Simulation summary

DFT-r2SCAN predicts that Ca2LaIn9 intermetallic [I4/mmm] has a ΔH_f of -0.46 eV/atom.
BEEF-vdW predicts that TaV3Ir2Co4 intermetallic [Cmmm] (remark: doubtful: it includes the strain energy of another functional's geometry) has a ΔH_f of -0.24 eV/atom.
PET-OMat-S (machine-learned potential) gives full-Heusler Co2HfSn a ΔH_f of -0.39 eV/atom.
MS-PBEl predicts that ordered ZnGa0.5In0.5 [Pmma] (remark: doubtful: it includes the strain energy of another functional's geometry) has a ΔH_f of 0.07 eV/atom.